DFT results

gas-phase dissociation MgCpH⁺ → MgCp + H⁺ by ωB97M-V//ωB97X-D3(BJ) (remark: not checked against measurements) -> 0 K dissociation energy 8.10 eV
the gas-phase oxidative addition Ru(C6H6) + Si2H6 → Ru(C6H6)(SiH3)2 by ωB97X-D3(BJ) (remark: a species has a lower, rearranged form; the bond is only partly broken in the product; a species is a high-lying triplet, not what would really form) -> interatomic distance across the former Si–Si bond in the product 2.78 Å, Mayer bond order of the broken Si–Si bond in the product 0.34, Ru-Si distance (shorter new bond in the product) 2.37 Å, Ru-Si Mayer bond order (shorter new bond in the product) 0.82, Ru-Si distance (longer new bond in the product) 2.39 Å, Ru-Si Mayer bond order (longer new bond in the product) 0.81
amorphous Mo36Si18N46, without spin by r²SCAN (remark: not checked against measurements; a learned potential made the glass; rough, from one cell) -> bulk modulus 210 GPa
formation of cyclo[CCHCHCHCH]* and CO* from cyclo[C(CO)CHCHCHCH]* on the Rh(211) facet by optB88-vdW//rev-vdW-DF2 (remark: not checked against measurements) -> ΔE of reaction with adsorbates at infinite separation -0.62 eV
hydroxyl-terminated α-Al2O3(0001) at a bridging OH coverage of 15.3 nm⁻², C atom (in C4H10Ga; bonded to 3 H and C; one of 2 alike) of the adsorbed product of the step O-H* + GaEt3 → O-GaEt2* + C2H6, surface concentration Γ = 0.73 nm⁻² by PBEsol ΔSCF on r²SCAN+rVV10 geometries (remark: not checked against measurements; the product may have lower forms) -> C 1s core-level shift with respect to C bound to 3 H and one C in gas-phase triethylgallium -1.60 eV
bare (001) face of TiSi2 in the C54 structure (Strukturbericht notation), inhibitor layer of acetic acid (bound by AcOH → C2H3O2* + H*), 1.57 nm² of surface per supercell by RPBE//r²SCAN+rVV10 (remark: r2SCAN+rVV10 missed its lab check on layers' densities and losses; the slab has a lower form) -> stepwise reaction energy per added molecule for a coverage increase from 0 to 0.6 molecules/nm² -1.09 eV, stepwise reaction energy per added molecule for a coverage increase from 0.6 to 1.3 molecules/nm² -0.94 eV, stepwise reaction energy per added molecule for a coverage increase from 1.3 to 1.9 molecules/nm² -1.27 eV, stepwise reaction energy per added molecule for a coverage increase from 1.9 to 2.6 molecules/nm² -0.32 eV, stepwise reaction energy per added molecule for a coverage increase from 2.6 to 3.2 molecules/nm² -0.76 eV, stepwise reaction energy per added molecule for a coverage increase from 3.2 to 3.8 molecules/nm² 0.19 eV
a-SiO2 with an OH site density of 4.1 sites/nm², reaction O-H* + Ru(cymene)(chd) → O-Ru(chd)(cymene·H)* (Ru(cymene)(chd) = (1,3-cyclohexadiene)(p-cymene)ruthenium) at a full inhibitor layer of acetic acid (bound by AcOH + OH* → C2H3O2* + H2O; 3.4 per nm²), less one molecule per cell,, 1.45 nm² of surface per supercell by r²SCAN+rVV10 (remark: not checked against measurements; one patch of a glass that a learned potential made; the slab has a lower form) -> reaction energy before product desorption, relative to the separated reactants 0.10 eV
charge-compensated Gd/Ce co-doped polar orthorhombic ZrO2 (Pca2_1) with Gd on 6.25% and Ce on 3.12% of cation sites and vacancies on 1.56% of O sites, no applied stress, one SQS realization with cell contents Zr29Gd2CeO63 by HSE (remark: not checked against measurements) -> arithmetic mean of the Voigt and Reuss bulk moduli 200 GPa, G_VRH 95 GPa